Q: What does optB88-vdW//rev-vdW-DF2 give for the reaction Ru(C2H5)Cp(CO)2* → Ru(C2H5)Cp(CO)* + CO* on Ru(10-15) precovered with 8.9 O per nm² (surface cell area 1.69 nm²) (remark: the same calculation in rev-vdW-DF2 missed its lab check on clean surfaces' barriers; the layer has a lower arrangement that the search missed; the barrier may be too high, as the path starts above the reactants' lowest state; the layer rearranges into a higher form than its reference, and a lower one may exist; the search may have missed a lower arrangement of the layer; it binds differently on the clean surface)?
A: The transition-state energy relative to that on the clean surface, both referenced to the gas phase is 1.70 eV.

Q: What does rev-vdW-DF2 give for the splitting of an acac ligand from adsorbed Rh(acac)3, giving adsorbed Rh(acac)2 and co-adsorbed acac, on the rhodium (111) surface precovered with 0.6 acac per square nanometre (1.57 nm² cell, acac: acetylacetonate) (remark: this method missed its lab check on clean surfaces' barriers; an earlier saddle may be higher; the clean surface's value is doubtful)?
A: The transition-state energy relative to that on the clean surface, both referenced to the gas phase is 0.66 eV.

Task: estimate the r2SCAN+rVV10//rev-vdW-DF2 result for the reaction H2* + F* → HF* + H* on Ir(211) precovered with 14.6 F per nm² (1.09 nm² cell) (remark: the same calculation in rev-vdW-DF2 missed its lab check on clean surfaces' barriers; the layer has a lower arrangement that the search missed; the layer rearranges into a higher form than its reference, and a lower one may exist; the clean surface's value is doubtful; the clean surface was searched harder than the layer; it binds differently on the clean surface; the top lies below the separated reactants or products).
Answer: transition-state energy relative to that on the clean surface, both referenced to the gas phase 1.00 eV